Calculated properties

rocksalt magnesium oxide, Cu_Mg, charge +1, spin 1, about Oh symmetry, nucleus: Cu with 6 O at 2.03 Å, part of the defect and with the most spin by HSE (remark: transition-metal guests' couplings missed their lab check; much of the isotropic part may be the PAW potential's error; the orbital term is left out, and may be large) → smallest-magnitude principal value of the ⁶³Cu hyperfine tensor -303 MHz, middle-magnitude principal ⁶³Cu HFCC -303 MHz, largest-magnitude principal value of the ⁶³Cu hyperfine tensor -303 MHz, core-electron part A_1c of the ⁶³Cu contact hyperfine coupling -158 MHz
wurtzite zinc oxide (space group P63mc), Si_Zn–Cu_Zn center, charge +2, spin 1/2, about C1 symmetry, nucleus: Cu with 3 O at 1.88 to 1.89 Å, part of the defect and with the most spin by HSE (remark: transition-metal guests' couplings missed their lab check; much of the isotropic part may be the PAW potential's error; the orbital term is left out, and may be large) → smallest-magnitude principal value of the ⁶³Cu hyperfine tensor 7.00 MHz, middle-magnitude principal ⁶³Cu HFCC 38.1 MHz, largest-magnitude principal value of the ⁶³Cu hyperfine tensor -830 MHz, core-electron part A_1c of the ⁶³Cu contact hyperfine coupling -234 MHz
monoclinic hafnium oxide (space group P21/c), Cu_i–Sr_Hf center, charge 0, spin 1/2, about C1 symmetry, nucleus: Cu with 4 O at 1.90 to 1.93 Å and 2 Hf at 2.55 Å, part of the defect and with the most spin by HSE (remark: transition-metal guests' couplings missed their lab check; much of the isotropic part may be the PAW potential's error; the orbital term is left out, and may be large) → smallest-magnitude principal value of the ⁶³Cu hyperfine tensor -122 MHz, middle-magnitude principal ⁶³Cu HFCC -124 MHz, largest-magnitude principal value of the ⁶³Cu hyperfine tensor -889 MHz, core-electron part A_1c of the ⁶³Cu contact hyperfine coupling -191 MHz